| crystal | symmetry | system | theory | remark | calculated bandgap [eV] |
|---|---|---|---|---|---|
| rhombohedral Ca2NF | R-3m | - | DFT-HSE06 | - | 3.10 |
| rhombohedral NbLi3Se3Te | R3m | - | DFT-HSE06 | - | 2.81 |
| orthorhombic Te2Se | Cmcm | - | HSEsol | - | 0.00 |
| FeRu3Ga12 | Amm2 | - | DFT-PBEsol | - | 0.25 |
| tetragonal Rb2SCl4I2 | I4/mmm | - | WC | - | 0.85 |
| orthorhombic intermetallic WNi2 | Immm | -2% biaxial strain in the (001) plane | DFT-HSE06 | - | 0.00 |
| Be2Cd2ZnHgS6 | Cm | +1.5% shear strain between [100] and [010] | DD-r2SCANH | - | 2.80 |
| monoclinic intermetallic Au2Mn | C2/m | - | HISS | - | 0.00 |
| cubic intermetallic BaPt4Cd | F-43m | -2% biaxial strain in the (001) plane | DFT-HSE06 | - | 0.00 |
| tetragonal intermetallic CrFe2Pd2 | I4/mmm | at 4.5 GPa | DFT (LDA) | doubtful | 0.00 |
| monoclinic barium strontium lead telluride BaSrPb4Te6 | C2/m | -3.6% uniaxial strain along [010], other dimensions held | DFT-HSE06 | - | 1.73 |
| orthorhombic VTa2Si2Ge | Cmmm | - | DFT-HSE06 | - | 0.00 |